Simulation summary

Y₃Pt₂AuZn₃(101̄0) surface (P6̄2m, #189), 6.3 Å film / r²SCAN+SOC / vacuum work function: 3.27 eV
NbVO₅ (Pnma, #62), substitutional Ge impurity at the O site (Ge_{O}) (site 3 of 4), 1 in 20 / PBEsol / energy of substitution: 5.79 eV
tetragonal rutile tin(IV) oxide / DD-PBE0 / computed largest energy gap near the Fermi level: 3.177 eV / computed HOMO-LUMO energy gap ΔE_HL: 3.177 eV [lab value: band gap 3.5 eV (n-type electrode)]
PtAu₃ (Pmmm, #47) / r²SCAN+SOC / formation energy from the elements: 0.02 eV atom⁻¹
rock salt gallium monotelluride, substitutional Au impurity at the Ga site (AuGa), 1 in 16 / PBEsol / mean density of states in a window of roughly ±0.4 eV centred on E_F: 0.366 states/eV per atom
LuRhSn (P-62m), (10-10) surface, 19.5 Å film / HSE12s (remark: doubtful: it includes the strain energy of another functional's geometry) / γ_surf: 1.48 J/m2
HfVO₄ (P2/c, #13), neutral antisite Hf on the vanadium sublattice (Hf_{V}), 24-atom cell / HSE06 / computed HOMO-LUMO energy gap ΔE_HL: 2.644 eV / total magnetic moment per cell: 3 Bohr magnetons / max. atomic spin moment m_s: 0.987 Bohr magnetons
Fe3C-type Pt₃Si, substitutional Sn impurity at the Si site (SnSi), 1 in 8 / PBEsol / energy of substitution: 1.34 eV
Sn₃AsTe₂(001) surface (C2/m, #12), 19.7 Å film / HSE06 / computed band gap: 0.00 eV
La2STe2 (Cmc21), (110) surface, 8.7 Å film / revTPSS (remark: doubtful: it includes the strain energy of another functional's geometry) / γ_surf: 0.65 J/m2
Mn₂AlO₆ (P3̄1m, #162) / PBEsol / minimum optical phonon frequency ω_min at the Γ point (imaginary modes negative): 213.5 cm-1
Ba3Sr3Mg3Zn2HgN3 (Pmmm) / r²SCAN / mean density of states in a window of roughly ±0.4 eV centred on E_F: 0.632 states/eV per atom / highest Γ-point phonon frequency of the simulation cell: 570.0 cm-1 / mixing energy relative to BaSrMgZnN and BaSrMgHgN in the Pmmm structure: -0.422 meV atom⁻¹
Pt₂B (P6₃/mmc, #194) / HSE06 / mean density of states in a window of roughly ±0.4 eV centred on E_F: 0.394 states/eV per atom
Zr₃VCo₂ (Fmm2, #42) / PBEsol / mean atomic volume: 16.2 Å³ per atom
δ′-niobium(III) nitride (P6₃/mmc, #194), substitutional H impurity at the N site (HN), 1 in 18 / LDA (remark: doubtful: it includes the strain energy of another functional's geometry) / energy of substitution: 3.59 eV
TiPd₅Si (P4/mmm, #123), neutral Pd self-interstitial (Pdᵢ), 28-atom cell, from the pure elements / PET-OMat-S (machine-learned potential) / defect formation energy: 1.48 eV
Gd₂AgZn(110) surface (P4/mmm, #123), 10.1 Å film / HISS / computed band gap: 0.00 eV
BaTa₂O₆ (barium metatantalate) (P3̄1m, #162) / PBEsol / compression modulus: 96 GPa
Ti8Ru3Pd (P4/mmm) / rVV10 / mean density of states in a window of roughly ±0.4 eV centred on E_F: 0.934 states/eV per atom
MgSc₄C₂S (P6̄m2, #187) / PBEsol / mean atomic volume: 17.1 Å³ per atom
Au₈Ag₃Al₂(010) surface (Cmmm, #65), 22.4 Å film / HSE06 / vacuum work function: 4.27 eV
MgBiS₂Br, (100)-oriented film, about 13 Å thick (on the ordered crystal's own axes), with La for the outermost Bi / PBEsol / IP: 3.82 eV
MgPb7Se8 (P-1) / r²SCAN+rVV10 / computed largest energy gap near the Fermi level: 0.815 eV / computed HOMO-LUMO energy gap ΔE_HL: 0.815 eV
H2Cd2O3 (P-3m1), sheet, 2 layers / MGGAC / IP: 4.18 eV
CaInGe (P6₃/mmc, #194), neutral In vacancy (VIn), 36-atom cell / LDA / mean density of states in a window of roughly ±0.4 eV centred on E_F: 0.238 states/eV per atom
Ba₂Cu₃AgO₄ (C2/m, #12) / MACE-MPA-0 (machine-learned potential) / transverse acoustic velocity v_T in polycrystalline form: 1.668 km/s / θ_D^el: 215.5 K
Nb₂W₃Mo₂ (R3̄m, #166) / r²SCAN / mean density of states in a window of roughly ±0.4 eV centred on E_F: 0.444 states/eV per atom
Sr₃Mg₂Cd₂La (I4mm, #107) / vdW-DF-cx / mean density of states in a window of roughly ±0.4 eV centred on E_F: 0.849 states/eV per atom
BaSrZnAl(112̄0) surface (R3m, #160), 6.7 Å film / r²SCAN+SOC / vacuum work function: 2.84 eV
AgCuNiSn (Ama2, #40) / r²SCAN+rVV10 / mean density of states in a window of roughly ±0.2 eV centred on E_F: 0.376 states/eV per atom
HfPt2S3Se3 (P3m1), neutral S vacancy (site 1 of 3), 36-atom cell, from the pure elements / LDA (remark: doubtful: it includes the strain energy of another functional's geometry) / defect formation energy: 2.46 eV
Mg₄ZnSSe₄ (P1, #1) / r²SCAN / cell parameter a: 5.829 Å / b-axis length: 7.119 Å / c-axis lattice parameter: 7.140 Å / ρ: 3.429 g/cm3 / mean nearest-neighbour distance: 2.463 Å / average distance d_avg from Se to the 4 nearest atoms: 2.546 Å